{"compound": "YMo2Ga2", "space_group": "I4/mmm", "method": "r2SCAN", "principal component of the electric field gradient at the yttrium site [×10²¹ V/m²]": -1.67, "Y quadrupolar asymmetry parameter η_Q": 0.00, "principal component of the electric field gradient at the molybdenum site [×10²¹ V/m²]": -0.74, "Mo quadrupolar asymmetry parameter η_Q": 0.00, "magnitude of C_Q(Mo) [MHz]": 0.392, "maximum molybdenum nuclear quadrupole resonance (NQR) frequency [MHz]": 0.118}
{"compound": "C7H4Ag2O6S", "space_group": "P-1, triclinic", "method": "r2SCAN+rVV10", "principal component of the electric field gradient at the sulfur site [×10²¹ V/m²]": -1.64, "S quadrupolar asymmetry parameter η_Q": 0.50, "magnitude of C_Q(S) [MHz]": 2.75, "maximum sulfur nuclear quadrupole resonance (NQR) frequency [MHz]": 1.43}
{"compound": "Li8ZrO6", "space_group": "R-3, rhombohedral", "method": "r2SCAN", "principal component of the electric field gradient at the zirconium site [×10²¹ V/m²]": -2.74, "Zr quadrupolar asymmetry parameter η_Q": 0.00, "magnitude of C_Q(Zr) [MHz]": 11.6, "maximum zirconium nuclear quadrupole resonance (NQR) frequency [MHz]": 3.49, "principal component of the electric field gradient at the oxygen site [×10²¹ V/m²]": -1.26, "O quadrupolar asymmetry parameter η_Q": 0.63}
{"compound": "Sc2MgO", "space_group": "R3m, rhombohedral", "method": "r2SCAN", "principal component of the electric field gradient at the magnesium site [×10²¹ V/m²]": -1.82, "Mg quadrupolar asymmetry parameter η_Q": 0.00, "magnitude of C_Q(Mg) [MHz]": 8.76, "maximum magnesium nuclear quadrupole resonance (NQR) frequency [MHz]": 2.63, "principal component of the electric field gradient at the oxygen site [×10²¹ V/m²]": -1.10, "O quadrupolar asymmetry parameter η_Q": 0.00}
{"compound": "BiSbTeO6", "space_group": "P-31c", "method": "r2SCAN", "principal component of the electric field gradient at the bismuth site [×10²¹ V/m²]": -3.77, "Bi quadrupolar asymmetry parameter η_Q": 0.00, "magnitude of C_Q(Bi) [MHz]": 38.5, "maximum bismuth nuclear quadrupole resonance (NQR) frequency [MHz]": 6.41, "principal component of the electric field gradient at the antimony site [×10²¹ V/m²]": 5.10, "Sb quadrupolar asymmetry parameter η_Q": 0.00}
{"compound": "Y2Pd4CuGa3", "space_group": "P-4m2", "method": "r2SCAN", "principal component of the electric field gradient at the yttrium site [×10²¹ V/m²]": 3.91, "Y quadrupolar asymmetry parameter η_Q": 0.16, "principal component of the electric field gradient at the copper site [×10²¹ V/m²]": -1.14, "Cu quadrupolar asymmetry parameter η_Q": 0.00, "magnitude of C_Q(Cu) [MHz]": 6.05, "maximum copper nuclear quadrupole resonance (NQR) frequency [MHz]": 3.02}
{"compound": "Mg2NiBr6", "space_group": "C2/m, monoclinic", "method": "r2SCAN+U+rVV10", "principal component of the electric field gradient at the magnesium site [×10²¹ V/m²]": 0.136, "Mg quadrupolar asymmetry parameter η_Q": 0.52, "magnitude of C_Q(Mg) [MHz]": 0.654, "maximum magnesium nuclear quadrupole resonance (NQR) frequency [MHz]": 0.187, "principal component of the electric field gradient at the nickel site [×10²¹ V/m²]": -0.51, "Ni quadrupolar asymmetry parameter η_Q": 0.19}
{"compound": "CaMgAu5", "space_group": "I-4m2, tetragonal", "method": "r2SCAN", "principal component of the electric field gradient at the calcium site [×10²¹ V/m²]": 0.52, "Ca quadrupolar asymmetry parameter η_Q": 0.00, "magnitude of C_Q(Ca) [MHz]": 0.517, "maximum calcium nuclear quadrupole resonance (NQR) frequency [MHz]": 0.111, "principal component of the electric field gradient at the magnesium site [×10²¹ V/m²]": -1.20, "Mg quadrupolar asymmetry parameter η_Q": 0.00}